Calculated properties

- (2×1) reconstruction of clean Si(001), band of the symmetric Si-Cl stretch of Cl bonded to Si (mixed with the Si-Si stretch of SiH bonded to two Cl and Si; one mode per cell) at the reacting site after the step SiH2Cl2(g) → SiHCl2* + H* (at the two atoms of one dimer (bare Si and bare Si)), in-plane cell area of 2.4 nm²: DFT-PBEsol (remark: not checked against measurements; the product may have lower forms; rough, from few k-points) infrared band strength per cell, summed over the two in-plane axes 0.3 km/mol
- AlN(10-10) passivated with one NH2 group on every outermost Al and one H atom on every outermost N, band of the rock of CH3 bonded to N (mixed with the rock of CH3 bonded to C; the highest in wavenumber of 3 such; 3 modes per cell) at the reacting site after the step N-H* + Hf(NEtMe)4 → N-Hf(NEtMe)3* + HNEtMe, in-plane cell area of 0.9 nm²: DFT-PBEsol (remark: not checked against measurements; the product may have lower forms) absolute IR intensity A per cell (E-field perpendicular to the surface) 12 km/mol
- (0001) face of beta-Si3N4 carrying 6.0 NH2 sites and 6.0 NH sites per nm², band of the scissor of NH2 bonded to Si (mixed with the antisymmetric deformation of CH3 bonded to N; one mode per cell) at the reacting site after the step N-H* + SiMe2(NMe2)2 → N-SiMe2(NMe2)* + HNMe2, in-plane cell area of 1.5 nm²: DFT-PBEsol (remark: not checked against measurements; the product may have lower forms; rough, from few k-points) infrared band strength per cell, summed over the two in-plane axes 6.1 km/mol
- Ge(100)-(2×1):H with one H bonded to each Ge of every dimer, band of the Ge-H stretch of GeH bonded to three Ge (8 modes per cell), in-plane cell area of 1.3 nm²: rev-vdW-DF2 (remark: not checked against measurements) absolute IR intensity A per cell (E-field perpendicular to the surface) 210 km/mol
- alpha-cristobalite SiO2 (101) surface carrying 4.9 × 10¹⁴ single silanols/cm², band of the O-H stretch of hydrogen-bonded OH bonded to Si (the 2nd highest in wavenumber of 3 such; one mode per cell) at the reacting site after the step O-H* + Si(nPr)(OMe)3 → O-Si(nPr)(OMe)2* + MeOH, in-plane cell area of 1.6 nm²: rev-vdW-DF2 (remark: not checked against measurements; the product may have lower forms) absolute IR intensity A per cell (E-field perpendicular to the surface) 130 km/mol
- surface-hydroxylated α-Al2O3(0001) with bridge-bonded OH at an areal density of 15.3 nm⁻², band of the O-H stretch of hydrogen-bonded OH bonded to two Al and Mo (the lower in wavenumber of 2 such; one mode per cell) at the reacting site after the step O-H* + MoOCl4 → O-MoOCl3* + HCl, in-plane cell area of 1.4 nm²: DFT-PBEsol (remark: not checked against measurements; the product may have lower forms) absolute IR intensity A per cell (E-field perpendicular to the surface) 2.6 km/mol
- hydroxylated m-HfO2(-111) surface (OH coverage: 2.3 nm⁻² terminal, 2.3 nm⁻² bridging), band of the bend of OH bonded to two Hf (the 4th highest in wavenumber of 4 such; one mode per cell) at the reacting site after the step O-H* + WF6 → O-WF5* + HF, in-plane cell area of 1.3 nm²: rev-vdW-DF2 (remark: not checked against measurements; the product may have lower forms) absolute IR intensity A per cell (E-field perpendicular to the surface) 1.8 km/mol